Relaxed structures from a DFT study of B at the coincidence interface of Ru(0001) with β-Si3N4(0001)

They can include metastable forms and reference structures, such as a clean host or a free molecule. Learned potentials proposed many of the starting structures, and made any amorphous part.

A slab (BN96Ru150Si72), relaxed in r2SCAN with the first 67 atoms held:
319
Lattice="13.5215 0 0 -6.7608 11.71 0 0 0 35.77" pbc="T T F"
N 11.282 1.07 15.294
N 2.063 1.39 15.295
N 6.953 1.432 15.294
N 4.525 4.998 15.295
N 0.169 5.326 15.295
N 8.827 5.316 15.28
N -2.257 8.893 15.28
N 2.044 9.211 15.294
N 6.948 9.215 15.28
Si 5.221 1.648 15.429
Si -1.186 2.462 15.429
Si 9.543 3.704 15.356
Si -1.563 5.524 15.421
Si 5.563 6.399 15.421
Si 2.723 7.604 15.429
Si 5.194 9.401 15.356
Si -1.219 10.318 15.356
Si -4.003 11.5 15.421
N 4.496 0.027 15.486
N -2.228 3.9 15.486
N 4.488 7.787 15.486
N 9.013 0.001 16.692
Si 10.805 0.17 16.692
Si 7.971 1.469 16.692
N 8.974 2.833 16.679
N 2.252 3.904 16.69
Si 8.375 6.158 16.708
N -4.508 7.808 16.66
Si -2.761 8.08 16.708
Si 7.904 9.185 16.708
Si 1.502 10.075 16.692
N -0.181 10.261 16.679
N 4.724 10.329 16.679
Si 1.597 2.174 16.758
N -0.166 2.264 16.848
N 4.882 2.631 16.848
Si 4.079 4.202 16.758
Si 1.082 5.337 16.758
N 2.041 6.818 16.848
N -2.109 6.414 16.856
N 6.606 6.427 16.856
N -4.501 10.583 16.856
Ru -3.128 5.488 18.645
Ru 6.313 7.772 18.645
Ru -3.189 10.163 18.645
Ru 2.24 0.791 18.666
Ru -0.457 0.888 18.69
Ru 6.22 3.066 18.69
Ru 9.002 3.11 18.708
Ru 4.955 5.45 18.666
Ru 7.588 5.405 18.734
Ru -0.438 5.472 18.666
Ru -1.716 7.775 18.734
Ru 0.995 7.76 18.69
Ru -0.434 10.147 18.708
Ru -5.877 10.243 18.734
Ru 4.95 10.166 18.708
Ru 4.944 0.763 18.763
Ru 3.578 3.05 18.85
Ru -1.814 3.144 18.763
Ru 0.849 3.183 18.85
Ru 2.329 5.48 18.85
Ru -4.508 7.808 18.815
Ru 3.627 7.806 18.763
Ru 7.614 0.785 18.866
Ru 10.392 0.82 18.866
Ru 2.272 10.108 18.866
B -1.271 9.382 6.123
N 4.448 0.23 6.517
N 11.266 3.896 6.498
N 4.519 7.831 6.498
N -2.089 8.53 6.604
N 11.275 1.063 6.693
N 1.943 1.445 6.708
Si 5.202 1.859 6.659
N 4.445 5.023 6.729
N 0.207 5.34 6.713
N 8.81 5.328 6.687
N 2.062 9.238 6.733
N 6.998 9.225 6.68
N 6.786 1.05 6.807
Si -0.764 11.169 6.787
Si 2.819 0.119 6.949
Si 12.094 2.416 6.949
Si 9.566 3.935 6.921
Si 5.321 6.344 6.949
Si 5.416 9.271 6.925
Si -1.375 5.343 6.953
Si 2.827 7.848 6.963
Si 10.801 0.188 8.049
Si 8.298 6.203 8.034
N -4.492 7.811 8.037
Si 8.006 9.253 8.029
Si 7.968 1.331 8.091
Si 1.52 2.315 8.066
N 8.981 2.824 8.092
N 2.235 3.925 8.105
Si 3.979 4.148 8.097
Si 1.205 5.339 8.07
Si -2.748 7.922 8.051
Si 1.597 10.077 8.117
N 4.725 10.253 8.137
N -4.416 10.661 8.123
N 2.3 11.693 8.078
N -0.253 2.547 8.176
N 4.763 2.573 8.181
N -2.09 6.286 8.183
N 6.53 6.43 8.152
N 2.3 6.759 8.172
N -0.134 10.425 8.23
N 4.516 0.025 9.537
N 8.728 5.327 9.55
N -2.205 8.806 9.507
N 7.027 9.292 9.548
N 11.298 0.998 9.572
N 1.983 1.432 9.574
N 7.01 1.471 9.571
Si 5.251 1.648 9.584
Si -1.231 2.449 9.634
Si 9.453 3.72 9.59
N 11.231 3.88 9.552
N 4.51 4.959 9.605
N 0.231 5.375 9.589
Si -1.527 5.494 9.641
Si 5.548 6.37 9.63
Si 2.753 7.626 9.643
N 4.524 7.819 9.552
N 2.015 9.22 9.608
Si 5.269 9.438 9.604
Si -1.21 10.281 9.566
Si -4.008 11.548 9.607
Si 10.767 0.18 11.007
Si 7.971 1.423 11.014
Si 1.537 2.292 11.014
N 4.749 2.484 11.04
N 8.998 2.865 11.021
N 2.254 3.904 11.031
Si 4.011 4.095 11.023
Si 1.215 5.329 11.021
Si 8.301 6.2 10.993
N -2.028 6.372 11.048
N -4.495 7.81 10.98
Si -2.74 7.996 10.974
Si 7.993 9.241 10.99
Si 1.521 10.093 11.023
N -0.241 10.263 11.025
N 4.749 10.282 11.024
N -4.494 10.676 11.034
N 2.248 11.706 11.018
N -0.23 2.473 11.052
N 6.541 6.381 11.051
N 2.254 6.764 11.061
N 11.284 1.032 12.449
N 8.774 5.329 12.435
N -2.239 8.838 12.426
N 6.994 9.259 12.431
N 4.503 0.006 12.494
N 2.008 1.42 12.457
N 6.981 1.453 12.452
Si 5.22 1.622 12.491
Si -1.212 2.474 12.503
Si 9.512 3.72 12.462
N -2.252 3.907 12.493
N 4.529 4.938 12.467
N 0.222 5.357 12.463
Si -1.536 5.522 12.502
Si 5.549 6.378 12.5
Si 2.748 7.619 12.508
N 4.509 7.806 12.496
N 2.004 9.223 12.461
Si 5.231 9.42 12.465
Si -1.219 10.285 12.461
Si -4.009 11.527 12.491
N 9.012 0.001 13.916
Si 10.775 0.181 13.883
Si 7.974 1.437 13.883
Si 1.538 2.286 13.895
N -0.219 2.464 13.943
N 4.736 2.483 13.941
N 9.018 2.869 13.89
N 2.253 3.904 13.924
Si 4.013 4.093 13.898
Si 1.21 5.331 13.898
Si 8.298 6.196 13.871
N -2.032 6.383 13.941
N 6.542 6.378 13.941
N 2.242 6.763 13.947
N -4.508 7.808 13.888
Si -2.753 7.996 13.866
Si 7.977 9.236 13.87
Si 1.523 10.095 13.887
N -0.236 10.282 13.893
N 4.736 10.274 13.891
N -4.509 10.667 13.936
Ru 0.914 1.539 20.808
Ru 3.59 1.502 20.829
Ru 6.286 1.565 20.815
Ru 11.733 1.576 20.816
Ru -0.495 3.942 20.829
Ru 4.967 3.925 20.808
Ru 7.648 3.887 20.795
Ru 10.34 3.92 20.768
Ru 0.873 6.242 20.806
Ru 9.008 6.203 20.791
Ru 3.66 6.261 20.828
Ru -3.118 8.603 20.791
Ru -0.434 8.584 20.795
Ru 2.259 8.563 20.817
Ru 4.985 8.6 20.769
Ru 7.626 8.61 20.79
Ru -1.807 10.896 20.767
Ru 6.304 10.946 20.793
Ru 8.99 1.581 20.888
Ru 2.252 3.902 20.854
Ru -1.829 6.235 20.871
Ru 6.312 6.271 20.871
Ru -4.49 10.912 20.87
Ru 0.893 10.898 20.888
Ru 3.634 10.937 20.889
Ru 2.248 0.774 22.945
Ru 0.883 3.118 22.949
Ru 3.617 3.111 22.948
Ru -0.456 5.472 22.944
Ru 2.256 5.483 22.948
Ru 4.963 5.466 22.944
Ru 7.664 5.462 22.939
Ru 10.348 5.46 22.947
Ru -1.802 7.812 22.941
Ru 6.311 7.825 22.947
Ru -3.144 10.14 22.947
Ru 7.656 10.15 22.94
Ru 4.962 0.765 22.965
Ru 7.645 0.777 22.958
Ru 10.368 0.797 22.958
Ru 13.065 0.784 22.954
Ru 6.306 3.118 22.953
Ru 9.012 3.145 22.954
Ru 11.701 3.128 22.964
Ru 0.906 7.809 22.953
Ru 3.616 7.819 22.965
Ru 9.012 7.807 22.959
Ru -0.471 10.138 22.955
Ru 2.264 10.141 22.958
Ru 4.976 10.141 22.955
Ru 0.903 1.562 25.111
Ru 3.601 1.56 25.11
Ru 6.306 1.563 25.115
Ru 9.011 1.561 25.114
Ru 11.721 1.561 25.116
Ru -0.451 3.904 25.109
Ru 2.252 3.902 25.088
Ru 4.954 3.904 25.111
Ru 7.658 3.904 25.107
Ru 10.361 3.906 25.112
Ru -1.807 6.244 25.115
Ru 0.898 6.24 25.111
Ru 3.605 6.241 25.11
Ru 6.31 6.247 25.114
Ru 9.01 6.243 25.103
Ru -3.155 8.585 25.102
Ru -0.453 8.584 25.107
Ru 2.25 8.58 25.114
Ru 4.96 8.588 25.113
Ru 7.661 8.588 25.102
Ru -4.507 10.924 25.116
Ru -1.806 10.923 25.113
Ru 0.901 10.926 25.115
Ru 3.604 10.928 25.115
Ru 6.311 10.929 25.109
Ru -0.45 0.778 27.248
Ru 2.252 0.779 27.237
Ru 7.66 0.778 27.24
Ru 10.364 0.778 27.241
Ru 0.899 3.121 27.241
Ru 3.603 3.119 27.241
Ru 6.307 3.122 27.248
Ru 9.011 3.122 27.241
Ru -0.453 5.461 27.236
Ru 2.252 5.462 27.24
Ru 4.956 5.462 27.236
Ru 7.662 5.463 27.239
Ru 10.362 5.464 27.242
Ru -1.807 7.805 27.24
Ru 0.898 7.802 27.249
Ru 6.311 7.805 27.242
Ru -3.158 10.143 27.242
Ru -0.452 10.143 27.241
Ru 2.252 10.145 27.242
Ru 4.958 10.147 27.241
Ru 7.661 10.143 27.24
Ru 4.955 0.777 27.25
Ru 11.716 3.122 27.251
Ru 3.606 7.803 27.251
Ru 9.012 7.804 27.253
Ru 0.899 1.562 29.289
Ru 3.604 1.557 29.288
Ru 6.309 1.56 29.288
Ru 9.012 1.558 29.288
Ru 11.718 1.557 29.288
Ru -0.453 3.9 29.288
Ru 2.253 3.9 29.281
Ru 4.953 3.898 29.288
Ru 7.662 3.901 29.287
Ru 10.363 3.902 29.288
Ru -1.804 6.242 29.293
Ru 0.903 6.241 29.288
Ru 3.604 6.243 29.288
Ru 6.307 6.242 29.293
Ru 9.012 6.242 29.29
Ru -3.156 8.584 29.29
Ru -0.454 8.585 29.288
Ru 2.25 8.582 29.288
Ru 4.959 8.585 29.288
Ru 7.66 8.584 29.29
Ru -4.51 10.928 29.294
Ru -1.806 10.924 29.288
Ru 0.901 10.927 29.288
Ru 3.603 10.928 29.289
Ru 6.31 10.924 29.287

A slab (BN96Ru150Si72), relaxed in r2SCAN with the first 67 atoms held:
319
Lattice="13.5215 0 0 -6.7608 11.71 0 0 0 35.77" pbc="T T F"
N 11.282 1.07 15.294
N 2.063 1.39 15.295
N 6.953 1.432 15.294
N 4.525 4.998 15.295
N 0.169 5.326 15.295
N 8.827 5.316 15.28
N -2.257 8.893 15.28
N 2.044 9.211 15.294
N 6.948 9.215 15.28
Si 5.221 1.648 15.429
Si -1.186 2.462 15.429
Si 9.543 3.704 15.356
Si -1.563 5.524 15.421
Si 5.563 6.399 15.421
Si 2.723 7.604 15.429
Si 5.194 9.401 15.356
Si -1.219 10.318 15.356
Si -4.003 11.5 15.421
N 4.496 0.027 15.486
N -2.228 3.9 15.486
N 4.488 7.787 15.486
N 9.013 0.001 16.692
Si 10.805 0.17 16.692
Si 7.971 1.469 16.692
N 8.974 2.833 16.679
N 2.252 3.904 16.69
Si 8.375 6.158 16.708
N -4.508 7.808 16.66
Si -2.761 8.08 16.708
Si 7.904 9.185 16.708
Si 1.502 10.075 16.692
N -0.181 10.261 16.679
N 4.724 10.329 16.679
Si 1.597 2.174 16.758
N -0.166 2.264 16.848
N 4.882 2.631 16.848
Si 4.079 4.202 16.758
Si 1.082 5.337 16.758
N 2.041 6.818 16.848
N -2.109 6.414 16.856
N 6.606 6.427 16.856
N -4.501 10.583 16.856
Ru -3.128 5.488 18.645
Ru 6.313 7.772 18.645
Ru -3.189 10.163 18.645
Ru 2.24 0.791 18.666
Ru -0.457 0.888 18.69
Ru 6.22 3.066 18.69
Ru 9.002 3.11 18.708
Ru 4.955 5.45 18.666
Ru 7.588 5.405 18.734
Ru -0.438 5.472 18.666
Ru -1.716 7.775 18.734
Ru 0.995 7.76 18.69
Ru -0.434 10.147 18.708
Ru -5.877 10.243 18.734
Ru 4.95 10.166 18.708
Ru 4.944 0.763 18.763
Ru 3.578 3.05 18.85
Ru -1.814 3.144 18.763
Ru 0.849 3.183 18.85
Ru 2.329 5.48 18.85
Ru -4.508 7.808 18.815
Ru 3.627 7.806 18.763
Ru 7.614 0.785 18.866
Ru 10.392 0.82 18.866
Ru 2.272 10.108 18.866
N 4.504 0.002 6.499
N -2.253 3.906 6.499
N 4.506 7.806 6.499
N 11.256 1.064 6.699
N 2.05 1.436 6.705
N 6.972 1.413 6.699
N 4.492 4.963 6.705
N 0.216 5.314 6.705
N 8.81 5.338 6.693
N -2.268 8.867 6.693
N 2.051 9.238 6.699
N 6.976 9.219 6.693
Si 2.809 0.046 6.944
Si 5.39 1.449 6.944
Si 12.079 2.415 6.944
Si 9.57 3.949 6.932
Si -1.367 5.352 6.944
Si 5.316 6.315 6.944
Si 2.81 7.849 6.944
Si 5.393 9.256 6.932
Si -1.444 10.22 6.932
Si 10.762 0.187 8.048
Si 7.977 1.423 8.048
Si 8.298 6.202 8.044
Si -2.76 7.992 8.044
Si 7.98 9.23 8.044
Si 1.539 10.103 8.048
N 9.013 0.001 8.076
Si 1.538 2.298 8.056
N 9.059 2.851 8.139
N 2.252 3.905 8.085
Si 4.001 4.089 8.056
Si 1.219 5.326 8.056
N -2.063 6.343 8.15
N 6.522 6.423 8.15
N -4.508 7.808 8.069
N 4.697 10.246 8.139
N -0.239 10.326 8.139
N -4.462 10.658 8.15
N 4.696 2.439 8.153
N -0.238 2.521 8.153
N 2.299 6.753 8.153
N 4.505 0.001 9.552
N 11.294 1.003 9.568
N 1.978 1.429 9.575
N 7.005 1.476 9.568
Si 5.248 1.623 9.622
Si -1.221 2.451 9.622
Si 9.491 3.737 9.605
N -2.255 3.905 9.552
N 4.533 4.905 9.575
N 8.739 5.332 9.561
N 0.246 5.38 9.575
Si -1.512 5.526 9.62
Si 5.539 6.354 9.62
Si 2.731 7.639 9.622
N 4.507 7.807 9.552
N -2.228 8.808 9.561
N 1.98 9.235 9.568
N 7.007 9.283 9.561
Si 5.249 9.43 9.605
Si -1.222 10.257 9.605
Si -4.031 11.544 9.62
N 9.013 0.001 11.018
Si 10.769 0.186 11.004
Si 7.976 1.429 11.004
Si 1.534 2.293 11.013
N -0.229 2.47 11.049
N 4.736 2.473 11.049
N 9.012 2.868 11.026
N 2.252 3.905 11.024
Si 4.007 4.088 11.013
Si 1.216 5.333 11.013
Si 8.294 6.198 10.997
N -2.024 6.376 11.045
N 6.531 6.372 11.045
N 2.251 6.771 11.049
N -4.508 7.808 11.004
Si -2.754 7.99 10.997
Si 7.979 9.236 10.997
Si 1.534 10.099 11.004
N -0.229 10.277 11.026
N 4.736 10.279 11.026
N -4.511 10.675 11.045
N 11.289 1.031 12.449
N 6.984 1.457 12.449
N 8.771 5.327 12.439
N -2.239 8.838 12.439
N 2.007 9.226 12.449
N 6.986 9.258 12.439
N 4.503 0.003 12.496
N 2.009 1.422 12.457
Si 5.223 1.619 12.5
Si -1.212 2.475 12.5
Si 9.512 3.72 12.466
N -2.252 3.906 12.496
N 4.524 4.935 12.457
N 0.224 5.357 12.457
Si -1.535 5.52 12.496
Si 5.546 6.377 12.496
Si 2.747 7.62 12.5
N 4.506 7.804 12.496
Si 5.224 9.419 12.466
Si -1.218 10.284 12.466
Si -4.014 11.527 12.496
N 9.013 0.001 13.916
Si 10.776 0.182 13.882
Si 7.975 1.437 13.882
Si 1.538 2.287 13.894
N -0.219 2.464 13.943
N 4.736 2.485 13.943
N 9.019 2.868 13.893
N 2.252 3.905 13.922
Si 4.011 4.094 13.894
Si 1.209 5.333 13.894
Si 8.296 6.196 13.872
N -2.031 6.381 13.939
N 6.539 6.376 13.939
N 2.241 6.765 13.943
N -4.508 7.808 13.895
Si -2.753 7.993 13.872
Si 7.975 9.235 13.872
Si 1.528 10.094 13.882
N -0.233 10.283 13.893
N 4.732 10.273 13.893
N -4.511 10.667 13.939
Ru 0.915 1.539 20.808
Ru 3.59 1.502 20.827
Ru 6.286 1.565 20.816
Ru 11.732 1.576 20.817
Ru -0.495 3.942 20.828
Ru 4.967 3.924 20.807
Ru 7.649 3.886 20.795
Ru 10.34 3.918 20.769
Ru 0.873 6.242 20.807
Ru 9.008 6.202 20.791
Ru 3.66 6.261 20.829
Ru -3.116 8.603 20.79
Ru -0.434 8.583 20.793
Ru 2.258 8.562 20.816
Ru 4.986 8.599 20.767
Ru 7.626 8.61 20.789
Ru -1.805 10.896 20.769
Ru 6.304 10.946 20.794
Ru 8.99 1.58 20.888
Ru 2.253 3.9 20.854
Ru -1.828 6.236 20.872
Ru 6.312 6.271 20.869
Ru -4.488 10.912 20.871
Ru 0.893 10.899 20.89
Ru 3.634 10.937 20.889
Ru 2.249 0.775 22.948
Ru 0.883 3.118 22.949
Ru -0.455 5.472 22.944
Ru 2.256 5.482 22.946
Ru 4.964 5.466 22.942
Ru 7.665 5.462 22.938
Ru 10.349 5.459 22.945
Ru -1.803 7.812 22.945
Ru 6.312 7.823 22.945
Ru -3.14 10.141 22.944
Ru 7.655 10.15 22.938
Ru 4.965 0.763 22.97
Ru 7.641 0.774 22.964
Ru 10.368 0.797 22.962
Ru 13.066 0.784 22.953
Ru 3.618 3.11 22.952
Ru 6.306 3.114 22.951
Ru 9.013 3.143 22.958
Ru 11.701 3.128 22.964
Ru -4.508 7.806 22.957
Ru 0.906 7.809 22.957
Ru 3.616 7.818 22.963
Ru -0.47 10.141 22.96
Ru 2.263 10.141 22.955
Ru 4.978 10.141 22.953
Ru 0.905 1.561 25.11
Ru 3.606 1.557 25.114
Ru 6.307 1.559 25.132
Ru 9.007 1.558 25.119
Ru 11.72 1.56 25.115
Ru -0.45 3.904 25.106
Ru 2.255 3.9 25.087
Ru 4.951 3.904 25.106
Ru 7.662 3.904 25.102
Ru 10.359 3.904 25.112
Ru -1.806 6.245 25.115
Ru 0.899 6.242 25.111
Ru 3.606 6.24 25.107
Ru 6.311 6.247 25.111
Ru 9.011 6.243 25.101
Ru -3.153 8.58 25.097
Ru -0.453 8.586 25.113
Ru 2.25 8.576 25.109
Ru 4.962 8.586 25.109
Ru 7.661 8.586 25.099
Ru -4.508 10.926 25.11
Ru -1.802 10.924 25.129
Ru 0.899 10.926 25.132
Ru 3.607 10.929 25.11
Ru 6.312 10.928 25.106
Ru -0.449 0.777 27.246
Ru 2.251 0.775 27.236
Ru 10.367 0.774 27.24
Ru -1.803 3.122 27.248
Ru 0.898 3.122 27.239
Ru 3.605 3.121 27.241
Ru 6.307 3.139 27.214
Ru 9.01 3.124 27.241
Ru -0.452 5.458 27.234
Ru 2.254 5.462 27.238
Ru 4.954 5.463 27.234
Ru 7.664 5.465 27.238
Ru 10.361 5.463 27.24
Ru -1.81 7.804 27.24
Ru 0.903 7.802 27.249
Ru 3.606 7.8 27.249
Ru 6.312 7.805 27.241
Ru -3.171 10.133 27.207
Ru 2.268 10.136 27.205
Ru 4.96 10.147 27.239
Ru 7.66 10.143 27.238
Ru 4.956 0.776 27.27
Ru 7.661 0.778 27.26
Ru 9.014 7.8 27.252
Ru -0.451 10.141 27.258
Ru 0.904 1.563 29.288
Ru 3.573 1.573 29.293
Ru 9.043 1.574 29.294
Ru 11.713 1.557 29.287
Ru -0.453 3.899 29.286
Ru 2.255 3.895 29.28
Ru 4.946 3.902 29.285
Ru 7.67 3.904 29.284
Ru 10.362 3.897 29.287
Ru -1.798 6.244 29.292
Ru 0.899 6.244 29.287
Ru 3.606 6.239 29.288
Ru 6.308 6.245 29.288
Ru 9.011 6.239 29.29
Ru -0.455 8.545 29.296
Ru -3.155 8.576 29.288
Ru 2.25 8.572 29.285
Ru 4.964 8.584 29.285
Ru 7.658 8.582 29.286
Ru -4.516 10.933 29.289
Ru 3.612 10.932 29.285
Ru 6.31 10.921 29.287
Ru 6.305 1.628 29.368
Ru -1.864 10.89 29.364
Ru 0.963 10.89 29.366
B -0.444 11.704 30.55

A slab (BN96Ru150Si72), relaxed in r2SCAN with the first 67 atoms held:
319
Lattice="13.5215 0 0 -6.7608 11.71 0 0 0 35.77" pbc="T T F"
N 11.282 1.07 15.294
N 2.063 1.39 15.295
N 6.953 1.432 15.294
N 4.525 4.998 15.295
N 0.169 5.326 15.295
N 8.827 5.316 15.28
N -2.257 8.893 15.28
N 2.044 9.211 15.294
N 6.948 9.215 15.28
Si 5.221 1.648 15.429
Si -1.186 2.462 15.429
Si 9.543 3.704 15.356
Si -1.563 5.524 15.421
Si 5.563 6.399 15.421
Si 2.723 7.604 15.429
Si 5.194 9.401 15.356
Si -1.219 10.318 15.356
Si -4.003 11.5 15.421
N 4.496 0.027 15.486
N -2.228 3.9 15.486
N 4.488 7.787 15.486
N 9.013 0.001 16.692
Si 10.805 0.17 16.692
Si 7.971 1.469 16.692
N 8.974 2.833 16.679
N 2.252 3.904 16.69
Si 8.375 6.158 16.708
N -4.508 7.808 16.66
Si -2.761 8.08 16.708
Si 7.904 9.185 16.708
Si 1.502 10.075 16.692
N -0.181 10.261 16.679
N 4.724 10.329 16.679
Si 1.597 2.174 16.758
N -0.166 2.264 16.848
N 4.882 2.631 16.848
Si 4.079 4.202 16.758
Si 1.082 5.337 16.758
N 2.041 6.818 16.848
N -2.109 6.414 16.856
N 6.606 6.427 16.856
N -4.501 10.583 16.856
Ru -3.128 5.488 18.645
Ru 6.313 7.772 18.645
Ru -3.189 10.163 18.645
Ru 2.24 0.791 18.666
Ru -0.457 0.888 18.69
Ru 6.22 3.066 18.69
Ru 9.002 3.11 18.708
Ru 4.955 5.45 18.666
Ru 7.588 5.405 18.734
Ru -0.438 5.472 18.666
Ru -1.716 7.775 18.734
Ru 0.995 7.76 18.69
Ru -0.434 10.147 18.708
Ru -5.877 10.243 18.734
Ru 4.95 10.166 18.708
Ru 4.944 0.763 18.763
Ru 3.578 3.05 18.85
Ru -1.814 3.144 18.763
Ru 0.849 3.183 18.85
Ru 2.329 5.48 18.85
Ru -4.508 7.808 18.815
Ru 3.627 7.806 18.763
Ru 7.614 0.785 18.866
Ru 10.392 0.82 18.866
Ru 2.272 10.108 18.866
Si -1.753 10.24 6.084
N 4.032 0.079 6.195
N -2.258 3.915 6.501
N 4.541 7.781 6.489
N 11.325 1.075 6.699
N 1.702 1.5 6.673
N 4.479 4.961 6.689
N 0.202 5.342 6.702
N 8.806 5.331 6.693
N -2.348 8.864 6.66
N 6.979 9.226 6.665
Si 2.438 0.092 6.847
N 2.193 9.256 6.752
Si 9.569 3.944 6.932
Si -1.383 5.38 6.937
Si 5.333 6.293 6.933
Si 5.398 9.247 6.928
N 6.699 0.849 6.959
Si 5.027 1.221 7.014
Si -1.414 2.449 6.959
Si 2.86 7.817 6.963
B -0.294 11.109 7.087
Si 3.972 4.107 8.045
Si 8.294 6.2 8.046
Si -2.796 8.018 8.014
Si 7.95 9.221 8.045
N 9.108 0.007 8.083
Si 10.85 0.208 8.058
Si 1.451 2.35 8.09
N 4.684 2.446 8.12
N 8.967 2.825 8.097
N 2.231 3.922 8.08
Si 1.197 5.345 8.062
N -2.087 6.362 8.138
N 6.526 6.398 8.14
N 8.984 7.806 8.078
N 4.731 10.248 8.146
N -4.568 10.694 8.119
Si 7.99 1.325 8.163
N -0.287 2.616 8.221
N 2.308 6.745 8.17
Si 1.74 10.061 8.156
N 0.031 10.364 8.265
N 4.546 0.006 9.386
N 11.21 3.919 9.546
N 4.533 7.786 9.542
N -2.217 8.824 9.514
Si -1.16 10.233 9.529
N 11.311 1.014 9.584
N 1.981 1.444 9.558
N 7.009 1.483 9.607
Si 5.256 1.632 9.616
Si 9.444 3.736 9.603
N 4.536 4.892 9.562
N 8.718 5.329 9.555
N 0.225 5.392 9.575
Si -1.539 5.542 9.612
Si 5.557 6.335 9.617
N 2.1 9.213 9.643
N 7 9.263 9.563
Si 5.255 9.418 9.617
Si -4.03 11.55 9.562
Si -1.255 2.49 9.662
Si 2.776 7.601 9.652
Si 10.776 0.182 11.016
Si 7.982 1.427 11.048
Si 1.529 2.293 11.015
N 4.734 2.467 11.034
N 9.001 2.868 11.027
N 2.246 3.903 11.008
Si 4 4.087 11.011
Si 1.205 5.33 11.017
Si 8.3 6.205 11.001
N -2.028 6.387 11.038
N 6.538 6.363 11.042
N -4.497 7.815 10.983
Si -2.743 8.006 10.976
Si 7.989 9.241 10.99
Si 1.539 10.088 11.033
N -0.229 10.252 11.009
N 4.745 10.28 11.026
N -4.487 10.684 11.003
N 2.253 11.709 11.015
N -0.234 2.49 11.06
N 2.263 6.749 11.062
N 4.507 0.002 12.447
N 2.007 1.419 12.448
N 4.527 4.929 12.449
N 8.776 5.332 12.435
N -2.241 8.841 12.426
N 6.998 9.267 12.429
N 11.288 1.033 12.452
N 6.98 1.456 12.462
Si 5.221 1.616 12.5
Si -1.213 2.479 12.515
Si 9.515 3.727 12.47
N -2.252 3.911 12.486
N 0.22 5.361 12.457
Si -1.538 5.528 12.495
Si 5.548 6.373 12.496
Si 2.75 7.615 12.513
N 4.511 7.804 12.485
N 2.004 9.219 12.467
Si 5.233 9.42 12.47
Si -1.214 10.276 12.451
Si -4.01 11.526 12.477
N 9.012 0 13.908
Si 10.776 0.181 13.89
Si 7.977 1.437 13.897
Si 1.54 2.284 13.898
N -0.217 2.465 13.942
N 4.732 2.481 13.933
N 9.019 2.869 13.887
N 2.252 3.903 13.907
Si 4.01 4.095 13.898
Si 1.207 5.33 13.9
Si 8.299 6.197 13.877
N -2.031 6.384 13.933
N 6.54 6.374 13.932
N 2.244 6.759 13.943
N -4.508 7.81 13.883
Si -2.753 7.997 13.871
Si 7.978 9.238 13.875
Si 1.523 10.094 13.895
N -0.238 10.286 13.883
N 4.735 10.273 13.888
N -4.505 10.67 13.922
Ru 0.914 1.538 20.808
Ru 3.59 1.502 20.829
Ru 6.286 1.565 20.815
Ru 11.733 1.575 20.816
Ru -0.496 3.942 20.829
Ru 4.968 3.925 20.808
Ru 7.648 3.886 20.794
Ru 10.34 3.919 20.768
Ru 0.873 6.241 20.807
Ru 9.008 6.202 20.79
Ru 3.661 6.261 20.829
Ru -3.117 8.602 20.791
Ru -0.434 8.584 20.794
Ru 2.259 8.562 20.817
Ru 4.985 8.599 20.769
Ru 7.627 8.61 20.79
Ru -1.807 10.896 20.767
Ru 6.304 10.945 20.793
Ru 8.991 1.58 20.888
Ru 2.252 3.901 20.853
Ru -1.828 6.235 20.872
Ru 6.312 6.27 20.872
Ru -4.49 10.912 20.871
Ru 0.894 10.898 20.887
Ru 3.634 10.936 20.889
Ru 2.248 0.773 22.945
Ru 0.883 3.117 22.949
Ru 3.617 3.11 22.948
Ru -0.456 5.471 22.944
Ru 2.256 5.482 22.948
Ru 4.964 5.465 22.944
Ru 7.665 5.461 22.939
Ru 10.348 5.459 22.946
Ru -1.802 7.811 22.941
Ru 6.311 7.824 22.947
Ru -3.144 10.14 22.947
Ru 7.656 10.149 22.94
Ru 4.962 0.764 22.965
Ru 7.645 0.776 22.958
Ru 10.369 0.795 22.958
Ru 13.065 0.784 22.954
Ru 6.306 3.118 22.953
Ru 9.012 3.144 22.954
Ru 11.701 3.127 22.964
Ru 0.906 7.808 22.953
Ru 3.616 7.818 22.965
Ru 9.013 7.806 22.959
Ru -0.471 10.137 22.955
Ru 2.265 10.14 22.957
Ru 4.976 10.14 22.955
Ru 0.903 1.561 25.111
Ru 3.601 1.559 25.109
Ru 6.306 1.562 25.114
Ru 9.012 1.56 25.113
Ru 11.722 1.56 25.115
Ru -0.451 3.903 25.109
Ru 2.252 3.901 25.087
Ru 4.954 3.903 25.111
Ru 7.659 3.903 25.107
Ru 10.362 3.905 25.112
Ru -1.807 6.243 25.115
Ru 0.899 6.239 25.111
Ru 3.606 6.24 25.11
Ru 6.31 6.245 25.114
Ru 9.01 6.242 25.103
Ru -3.155 8.584 25.102
Ru -0.453 8.582 25.107
Ru 2.251 8.579 25.114
Ru 4.961 8.587 25.113
Ru 7.661 8.587 25.102
Ru -4.507 10.923 25.116
Ru -1.806 10.922 25.113
Ru 0.901 10.925 25.115
Ru 3.605 10.927 25.115
Ru 6.311 10.928 25.109
Ru -0.449 0.777 27.248
Ru 2.252 0.777 27.237
Ru 4.955 0.775 27.25
Ru 7.661 0.777 27.24
Ru 10.365 0.777 27.24
Ru 0.9 3.119 27.241
Ru 3.604 3.118 27.241
Ru 6.307 3.12 27.248
Ru 9.011 3.12 27.241
Ru -0.452 5.46 27.236
Ru 2.253 5.461 27.24
Ru 4.956 5.461 27.236
Ru 7.662 5.462 27.239
Ru 10.363 5.463 27.242
Ru -1.806 7.803 27.24
Ru 0.898 7.8 27.249
Ru 6.311 7.804 27.242
Ru -3.157 10.141 27.242
Ru -0.452 10.142 27.241
Ru 2.252 10.144 27.241
Ru 4.958 10.146 27.241
Ru 7.661 10.142 27.24
Ru 11.717 3.12 27.251
Ru 3.606 7.802 27.251
Ru 9.013 7.803 27.253
Ru 0.899 1.561 29.289
Ru 3.605 1.556 29.288
Ru 6.309 1.559 29.288
Ru 9.012 1.557 29.288
Ru 11.718 1.556 29.288
Ru -0.453 3.898 29.288
Ru 2.253 3.899 29.28
Ru 4.953 3.897 29.288
Ru 7.662 3.899 29.287
Ru 10.363 3.901 29.287
Ru -1.803 6.241 29.293
Ru 0.904 6.24 29.288
Ru 3.604 6.241 29.288
Ru 6.307 6.24 29.293
Ru 9.012 6.241 29.29
Ru -3.156 8.583 29.29
Ru -0.454 8.583 29.288
Ru 2.25 8.58 29.288
Ru 4.96 8.584 29.288
Ru 7.66 8.582 29.29
Ru -4.509 10.927 29.294
Ru -1.806 10.922 29.288
Ru 0.901 10.925 29.288
Ru 3.603 10.926 29.289
Ru 6.31 10.923 29.287
